{"formula": "Ba2Pd6CuGe", "sg": "C2/m", "xc": "r2SCAN", "partial DOS of Ba 5d states at EF per eV and Ba atom": 0.20, "partial DOS of Pd 4d states at EF per eV and Pd atom": 0.17, "partial DOS of Cu 3d states at EF per eV and Cu atom": 0.10, "partial DOS of Ge 4s states at EF per eV and Ge atom": 0.037, "partial DOS of Ge 4p states at EF per eV and Ge atom": 0.60}
{"formula": "PaOI3", "sg": "C2/m", "xc": "r2SCAN+rVV10", "Vzz at the Pa nucleus [×10²¹ V/m²]": -28.1, "Pa-site field-gradient asymmetry parameter": 0.26, "Vzz at the O nucleus [×10²¹ V/m²]": 0.32, "O-site field-gradient asymmetry parameter": 0.99, "absolute value of eQV_zz/h at the oxygen nucleus [MHz]": 0.199, "highest nuclear quadrupole resonance frequency of oxygen [MHz]": 0.053}
{"formula": "dicesium sodium ferricyanide", "sg": "P2_1/c", "xc": "r2SCAN", "fully spin-polarised energy range at the top of the valence band [eV]": 0.60, "onset of opposite-spin states above the bottom of the conduction band [eV]": 3.22}
{"formula": "RhGa2", "sg": "Pnma", "xc": "r2SCAN", "elastic constant C11 [GPa]": 226, "elastic constant C12 [GPa]": 120, "elastic constant C13 [GPa]": 80.6, "elastic constant C22 [GPa]": 255, "elastic constant C23 [GPa]": 107, "elastic constant C33 [GPa]": 194}
{"formula": "Mg2IrPd", "sg": "P4/mmm", "xc": "r2SCAN", "modulus of elasticity in shear [GPa]": 65.4, "tensile modulus [GPa]": 168, "Poisson ratio": 0.29, "theoretical density [g/cm^3]": 9.56, "K [GPa]": 132, "AU": 0.52}
{"formula": "Hf2Co2Cu", "sg": "Immm", "xc": "r2SCAN", "unsigned on-site spin magnetic moment (Co, w/ SOC) [μ_B]": 0.81}
{"formula": "Y6RhTe2", "sg": "P-62m", "xc": "r2SCAN+rVV10", "occupation n_5p per Te atom": 4.4, "DOS-weighted average of E − EF over occupied Te 5p states [eV]": -4.37}
{"formula": "gamma-cupric molybdate", "xc": "r2SCAN", "relative change in magnetic moment per unit volumetric strain, (dM/M)/(dV/V)": -0.03, "K [GPa]": 73.4, "experiment": "CuMoO4 (α, P-1): bulk modulus 67 GPa (second-order Birch-Murnaghan fit, B' fixed at 4, high-pressure powder XRD)"}
{"formula": "ZrTi2Ni2Pd2As4", "sg": "Pm", "xc": "r2SCAN", "average Zr Bader charge [e]": 1.72, "average Ti Bader charge [e]": 1.44, "average Ni Bader charge [e]": -0.14, "average Pd Bader charge [e]": -0.44, "average As Bader charge [e]": -0.86}
{"formula": "Cs3NaPu2Br9", "sg": "P-3m1", "xc": "r2SCAN+rVV10", "density of states at the Fermi level with spin-orbit coupling [per eV per atom]": 0.46}
{"formula": "WFe4Pt", "sg": "F-43m", "xc": "r2SCAN", "Vzz at the W nucleus [×10²¹ V/m²]": 0.00, "Vzz at the Fe nucleus [×10²¹ V/m²]": -6.92, "Fe-site field-gradient asymmetry parameter": 0.00, "Vzz at the Pt nucleus [×10²¹ V/m²]": 0.00}
{"formula": "Sc4PdCu2Al", "sg": "R-3m", "xc": "r2SCAN", "partial DOS of Sc 3d states at EF per eV and Sc atom": 0.89, "partial DOS of Pd 4d states at EF per eV and Pd atom": 0.12, "partial DOS of Cu 3d states at EF per eV and Cu atom": 0.12, "partial DOS of Al 3p states at EF per eV and Al atom": 0.33}
{"formula": "IrPSe", "sg": "Pca2_1", "xc": "r2SCAN shifted to the HSE06 gap", "calculated onset energy in excess of the band gap Eg [eV]": 0.73, "optical absorption edge at 10 μm⁻¹ (direct transitions only) [eV]": 2.94, "α_direct at λ = 589 nm [per μm]": 0.00, "η_max of an ideal 0.5 μm thick solar cell (direct transitions only) [%]": 4.4}
{"formula": "FeInIrO6", "sg": "P-31c", "xc": "r2SCAN+U", "Vzz at the O nucleus [×10²¹ V/m²]": 7.39, "O-site field-gradient asymmetry parameter": 0.89, "absolute value of eQV_zz/h at the oxygen nucleus [MHz]": 4.58, "highest nuclear quadrupole resonance frequency of oxygen [MHz]": 1.23}
{"formula": "EuCu(CO3)2", "sg": "C2/c", "xc": "r2SCAN", "shortest C–O bond length [Å]": 1.27, "shortest Cu–O bond length [Å]": 1.88, "shortest Eu–O bond length [Å]": 2.50}
{"formula": "ZrTiCSe", "sg": "P-3m1", "xc": "r2SCAN", "density of states at the Fermi energy [per eV per atom]": 0.19}
{"formula": "NaTl2V3F12", "sg": "R-3m", "xc": "r2SCAN+U", "energy above hull (E_hull) [meV atom⁻¹]": 15, "theoretical density [g/cm^3]": 4.82, "formation energy per atom including spin-orbit coupling [eV atom⁻¹]": -2.906}
{"formula": "Mg6Cd2Ga", "sg": "P-62m", "xc": "r2SCAN", "partial DOS of Cd 4d states at EF per eV and Cd atom": 0.007, "partial DOS of Ga 4s states at EF per eV and Ga atom": 0.067, "partial DOS of Ga 4p states at EF per eV and Ga atom": 0.44}
{"formula": "LaBrCl2", "sg": "P2_1/m", "xc": "r2SCAN + spin-orbit coupling", "r2SCAN gap with SOC [eV]": 3.83}
{"formula": "Na3Pd3IrO8", "sg": "C2/m", "xc": "r2SCAN", "occupation n_4d per Pd atom": 8.3, "barycentre of the filled part of the Pd 4d band referenced to the valence band edge Ev [eV]": -2.82, "occupation n_5d per Ir atom": 6.4, "barycentre of the filled part of the Ir 5d band referenced to the valence band edge Ev [eV]": -4.33, "occupation n_2p per O atom": 4.9, "barycentre of the filled part of the O 2p band referenced to the valence band edge Ev [eV]": -4.03}
{"formula": "Tl2SrCuCl5", "sg": "Cmc2_1", "xc": "r2SCAN+rVV10", "energy above hull (E_hull) [meV atom⁻¹]": 43, "E_coh [eV atom⁻¹]": 3.55, "theoretical density [g/cm^3]": 4.99, "formation energy per atom including spin-orbit coupling [eV atom⁻¹]": -1.583}
{"formula": "Cu2NiBS4", "sg": "I-4", "xc": "HSE06", "calculated smallest direct gap [eV]": 0.50}
{"formula": "ZrIrAl", "sg": "Pnma", "xc": "r2SCAN", "intensity reflection coefficient at 450 nm [%]": 50, "intensity reflection coefficient at 550 nm [%]": 51, "intensity reflection coefficient at 633 nm [%]": 53, "intensity reflection coefficient at 650 nm [%]": 54}
{"formula": "Sr3Ir4Zn4", "sg": "I-43m", "xc": "r2SCAN", "imaginary part of the interband dielectric function at 0.5 eV": 28, "imaginary part of the interband dielectric function at 0.75 eV": 32, "imaginary part of the interband dielectric function at 1 eV": 50, "imaginary part of the interband dielectric function at 1.25 eV": 54, "imaginary part of the interband dielectric function at 1.5 eV": 41, "imaginary part of the interband dielectric function at 2 eV": 19}
{"formula": "TbPdAs", "sg": "Pnma", "xc": "r2SCAN", "ε1 at 633 nm": 14, "dielectric loss factor ε″ at 633 nm wavelength": 18}
{"formula": "TlGeIBr2", "sg": "Cm", "xc": "r2SCAN+rVV10", "shortest Ge–Br bond length [Å]": 2.55, "shortest Ge–I bond length [Å]": 2.77, "shortest Tl–Br bond length [Å]": 3.35}
{"formula": "BiZrTaO6", "sg": "P-31c", "xc": "r2SCAN", "splitting of the top two valence bands [eV]": 1.14}
{"formula": "LiPaSnS4", "sg": "Imma", "xc": "HSE06", "calculated smallest direct gap [eV]": 1.46, "calculated Eg (with SOC) [eV]": 1.28, "calculated lowest direct energy gap with spin–orbit effects [eV]": 1.30}
{"formula": "YPd2Al", "sg": "R-3m", "xc": "r2SCAN", "intensity reflection coefficient at 450 nm [%]": 41, "intensity reflection coefficient at 550 nm [%]": 50, "intensity reflection coefficient at 633 nm [%]": 63, "intensity reflection coefficient at 650 nm [%]": 65}
{"formula": "trititanium pentaoxide", "sg": "Cmc2_1", "xc": "r2SCAN+U", "magnetic moment per atom [μB/atom]": 0.0}
{"formula": "La6Ge2AsSe3", "sg": "C2/m", "xc": "r2SCAN+rVV10", "remark": "metallic, and in good metals electrons carry most of the heat", "ratio of bulk modulus to shear modulus": 1.68, "longitudinal wave speed cL [km/s]": 4.47, "speed of sound (transverse waves) [km/s]": 2.57, "mean sound speed [km/s]": 2.86, "Debye temperature [K]": 275, "κL,min [W/mK]": 0.56}
{"formula": "Ta4NbS8", "sg": "P6_3/mmc", "xc": "r2SCAN", "calculated Eg [eV]": 0.0}